Calculated properties

When unstrained Cr3Se4 (C2/m) is measured, the ordered moment is 3 μB (for Cr, 4.2 K, Cr II site).
Q: What does DFT (PBE) give for monoclinic Cr3Se4 [C2/m] (+1.6% uniaxial strain along [010])?
A: The density of states within about 0.2 eV of the Fermi level is 0.330 states/eV per atom, the spin polarisation near the Fermi level is 85.15 %, the largest spin moment on one atom is 3.383 μB, the energy relative to the unstrained cell is 1.361 meV/atom and the uniaxial stress, positive in tension is 1.415 GPa.